We ran DFT (LDA) on the Sb(Ge) defect in AlGeTa₆ [#200] (on 1 of 4 sublattice sites) and found that its DOS within ~0.4 eV of E_F is 1.052 states/eV per atom.
We ran hybrid DFT (HSE06) on the Co(Pt) defect (site 1 of 3) in AlPt₅ [#65] (on 1 of 30 sublattice sites) and found that its DOS within ~0.4 eV of E_F is 0.467 states/eV per atom, its DOS spin polarization near E_F is -0.32 %, its total spin magnetic moment of the cell is 5.762 μB and its maximum site-projected spin moment is 2.439 μB.